Computed values

Calculations on Ru-on-Ru(0001) thermal ALD (Ru(η4-C4H6)(PhEt) → NH3 → H2) (doses: 10 Pa for 2 s then 100 Pa for 10 s then 100 Pa for 10 s, with 5 s purges, PhEt: ethylbenzene) with a mean-field microkinetic model on RPBE//rev-vdW-DF2 (worse than guessing on published processes) (remark: this model missed its lab check; the precursor already loosens a ligand as it lands; the model has no sink for the precursor's carbon, so any that stays limits growth; self-limited growth, with solid C favoured) yield a net Ru gain per ALD cycle at a substrate temperature of 300 °C of 0.30 atoms/nm² and a net Ru gain per ALD cycle at a substrate temperature of 400 °C of 0.30 atoms/nm².

With a mean-field microkinetic model on r2SCAN+rVV10//rev-vdW-DF2 (worse than guessing on published processes), we obtain for thermal ALD of RuSi on Ru/Si-terminated CsCl-type RuSi(110) from Ru(Me-amd)2(CO)2, then SiCl4, then H2 (doses: 10 Pa for 2 s then 100 Pa for 10 s then 100 Pa for 10 s, with 5 s purges, Me-amd: N,N'-dimethylacetamidinate) (remark: this model missed its lab check; growth from the precursor alone may be false; the model has no sink for the precursor's carbon, so any that stays limits growth; saturation is unsure, as dense layers rebuild the surface; no growth of RuSi, with solid Si3N4 favoured; that may be false, as this functional puts deposition too far uphill; the cycles swing, perhaps falsely, and their mean is taken) a net Ru gain per ALD cycle at a substrate temperature of 200 °C of 0.021 atoms/nm² and a net Si gain per ALD cycle at a substrate temperature of 200 °C of 0.032 atoms/nm².